Simulation summary

At the revTPSS level, tetragonal K3NbO8 in I-42m (at the lattice parameters of Rb3NbO8) shows an electron effective mass of 2.82 electron masses.
According to PBEsol, 2H-YCuO2 in P63/mmc (at 12 GPa) has an electron effective mass of 0.75 electron masses.
At the vdW-DF-cx level, rhombohedral Cd2I3Cl in R-3m shows an electron effective mass of 0.42 electron masses.
According to LDA, hexagonal Mg2ZnO3 in P-6m2 (ε_biax = -0.5% in the (0001) plane) has an electron effective mass of 0.29 electron masses.